- Al3RuLa3Ge2 (space group P-62m, No. 189), Ru-99 Moessbauer spectrometry: r2SCAN ruthenium isomer shift referenced to metallic ruthenium -0.21 mm/s, Ru quadrupole coupling constant -0.33 mm/s, Vzz at the Ru nucleus -4.29 ×10²¹ V/m², Ru quadrupolar asymmetry parameter ηQ 0.00
- Au3RuLa4 (space group Pm, No. 6), Ru-99 Moessbauer spectrometry: r2SCAN ruthenium isomer shift referenced to metallic ruthenium -0.19 mm/s, Ru quadrupole coupling constant -0.57 mm/s, Vzz at the Ru nucleus -7.35 ×10²¹ V/m², Ru quadrupolar asymmetry parameter ηQ 0.68
- Zn3RuSc10 (space group P6_3/mmc, No. 194), Ru-99 Moessbauer spectrometry: r2SCAN ruthenium isomer shift referenced to metallic ruthenium 0.51 mm/s, Ru quadrupole coupling constant 1.08 mm/s, Vzz at the Ru nucleus 13.9 ×10²¹ V/m², Ru quadrupolar asymmetry parameter ηQ 0.00
- MgRuPtGa (space group F-43m), 99Ru Mössbauer spectrum: r2SCAN ruthenium isomer shift referenced to metallic ruthenium -0.69 mm/s, Ru quadrupole coupling constant 0.00 mm/s
- PbRuPu2 (space group P4/mmm, No. 123), Ru-99 Moessbauer spectrometry: r2SCAN ruthenium isomer shift referenced to metallic ruthenium 0.09 mm/s, Ru quadrupole coupling constant 0.39 mm/s, Vzz at the Ru nucleus 5.08 ×10²¹ V/m², Ru quadrupolar asymmetry parameter ηQ 0.81
- RuMo3B3 (space group Cmcm, No. 63), Ru-99 Moessbauer spectrometry: r2SCAN ruthenium isomer shift referenced to metallic ruthenium -0.07 mm/s, Ru quadrupole coupling constant 0.42 mm/s, Vzz at the Ru nucleus 5.36 ×10²¹ V/m², Ru quadrupolar asymmetry parameter ηQ 0.52
- ordered RuSn0.5Ge0.5 (space group P4/mmm, No. 123), Ru-99 Moessbauer spectrometry: r2SCAN ruthenium isomer shift referenced to metallic ruthenium -0.71 mm/s, Ru quadrupole coupling constant 0.06 mm/s, Vzz at the Ru nucleus 0.74 ×10²¹ V/m², Ru quadrupolar asymmetry parameter ηQ 0.00
- PdRuY2 (space group P4/mmm, No. 123), Ru-99 Moessbauer spectrometry: r2SCAN ruthenium isomer shift referenced to metallic ruthenium -0.15 mm/s, Ru quadrupole coupling constant -0.43 mm/s, Vzz at the Ru nucleus -5.60 ×10²¹ V/m², Ru quadrupolar asymmetry parameter ηQ 0.00
- Sc3RuRh2 (space group P4/mmm), 99Ru Mössbauer spectrum: r2SCAN ruthenium isomer shift referenced to metallic ruthenium -0.11 mm/s, Ru quadrupole coupling constant 0.21 mm/s, Vzz at the Ru nucleus 2.70 ×10²¹ V/m², Ru quadrupolar asymmetry parameter ηQ 0.00
- Ru2BaB2 (space group I4/mmm, No. 139), Ru-99 Moessbauer spectrometry: r2SCAN ruthenium isomer shift referenced to metallic ruthenium -0.12 mm/s, Ru quadrupole coupling constant 1.29 mm/s, Vzz at the Ru nucleus 16.7 ×10²¹ V/m², Ru quadrupolar asymmetry parameter ηQ 0.00
- Ga2RuTh (space group P2_1/m, No. 11), Ru-99 Moessbauer spectrometry: r2SCAN ruthenium isomer shift referenced to metallic ruthenium -0.29 mm/s, Ru quadrupole coupling constant 1.36 mm/s, Vzz at the Ru nucleus 17.6 ×10²¹ V/m², Ru quadrupolar asymmetry parameter ηQ 0.10
- Ru6V7B8 (space group P6/m, No. 175), Ru-99 Moessbauer spectrometry: r2SCAN ruthenium isomer shift referenced to metallic ruthenium -0.05 mm/s, Ru quadrupole coupling constant -0.37 mm/s, Vzz at the Ru nucleus -4.77 ×10²¹ V/m², Ru quadrupolar asymmetry parameter ηQ 0.79
- PdRuSc4 (space group P4/mmm, No. 123), Ru-99 Moessbauer spectrometry: r2SCAN ruthenium isomer shift referenced to metallic ruthenium -0.08 mm/s, Ru quadrupole coupling constant 0.31 mm/s, Vzz at the Ru nucleus 3.94 ×10²¹ V/m², Ru quadrupolar asymmetry parameter ηQ 0.00
- In2RuMgBa (space group P4/mmm, No. 123), Ru-99 Moessbauer spectrometry: r2SCAN ruthenium isomer shift referenced to metallic ruthenium -0.42 mm/s, Ru quadrupole coupling constant 0.03 mm/s
- Y3Ru2Sn3 (space group C2/m), 99Ru Mössbauer spectrum: r2SCAN ruthenium isomer shift referenced to metallic ruthenium -0.32 mm/s, Ru quadrupole coupling constant 1.22 mm/s, Vzz at the Ru nucleus 15.8 ×10²¹ V/m², Ru quadrupolar asymmetry parameter ηQ 0.61
- RuVSc (space group Cmcm, No. 63), Ru-99 Moessbauer spectrometry: r2SCAN ruthenium isomer shift referenced to metallic ruthenium 0.04 mm/s, Ru quadrupole coupling constant -0.19 mm/s, Vzz at the Ru nucleus -2.46 ×10²¹ V/m², Ru quadrupolar asymmetry parameter ηQ 0.32